Simulation summary

Formula; Symmetry; Method; Volume per atom [Å^3/atom]
Cr2SnF7; #3; r²SCAN; 13
Rb3SrIO6; #146; r²SCAN; 19
Al2Te2S; #164; r2SCAN+rVV10; 30
Ca2PbSnSi2O10; #4; r²SCAN; 13
Pb4Zr3TiO12 (PZT 75/25); #107; r2SCAN+rVV10; 14
K3AuO2; C2/c; r²SCAN; 23
BaSrCdMoO6; #148; r2SCAN+rVV10; 14
SnV4O12; #5; HSE06; 15